Computed values

At the HSE06 level, a pair made of N-site C and B-site Be in cubic boron nitride (lowest-energy configuration for each charge state) (remark: not checked against measurements) shows a defect level E(0/-1) − E_v, hydrostatic strain with ΔV/V₀ = -1.5% of 1.426 eV, a defect level E(0/-1) − E_v, hydrostatic strain with ΔV/V₀ = +1.5% of 1.437 eV, a charge transition level ε(0/-1) relative to the VBM at -2% biaxial strain in the (001) plane, most favorable defect orientation of 1.343 eV, a charge transition level ε(0/-1) relative to the VBM at +2% biaxial strain in the (001) plane, most favorable defect orientation of 1.278 eV, an ε(0/-1) − E_VBM for the lowest-energy orientation under [110] uniaxial stress at -1% strain of 1.392 eV and an ε(0/-1) − E_VBM for the lowest-energy orientation under [110] uniaxial stress at +1% strain of 1.394 eV. At the HSE06 level, Cl on O's site next to Y on Al's site in alpha-Al2O3 (R-3c) (in its lowest form at each charge) (remark: the supercell may bias an open shell's anisotropy; not checked against measurements) shows a defect level E(+2/+1) − E_v, hydrostatic strain with ΔV/V₀ = -1.5% of 0.247 eV, a defect level E(+2/+1) − E_v, hydrostatic strain with ΔV/V₀ = +1.5% of 0.325 eV, a Fermi level above E_V at which the stable charge state changes between +2 and +1, with -2% biaxial strain in the (001) plane of 0.276 eV, a Fermi level above E_V at which the stable charge state changes between +2 and +1, with +2% biaxial strain in the (001) plane of 0.167 eV, an ε(+2/+1) − E_VBM for the lowest-energy orientation under [100] uniaxial stress at -1% strain of 0.304 eV and an ε(+2/+1) − E_VBM for the lowest-energy orientation under [100] uniaxial stress at +1% strain of 0.254 eV.